Task: estimate the r²SCAN+rVV10 result for hexagonal MoC(10-10) on hexagonal CuAlO2(10-10) (remark: this method failed a lab check: work of separation).
Answer: work of separation 1.00 J/m²

Q: What does r²SCAN with HSE06 band edges give for RhSi/ZnS(110) (remark: this method failed a lab check: a barrier's change between two contacts on one III–V crystal; this method failed a lab check: a barrier's change between two nitrides or other such compounds on Si or Ge)?
A: The electron barrier is 1.54 eV and the hole barrier is 1.82 eV.

Q: What does r²SCAN+rVV10 with HSE06 band edges give for I-42d CuAlS2(110) on Fm-3m CaTe(100)?
A: The valence offset (film less substrate) is -0.65 eV and the conduction offset (film less substrate) is 0.46 eV.

Task: estimate the r²SCAN+rVV10 with HSE06 band edges result for orthorhombic HfSi2(010) on a hexagonal AlN(11-20) substrate (remark: this method failed a lab check: a barrier's change between two metals on one substrate).
Answer: electron barrier 2.18 eV and hole barrier 3.46 eV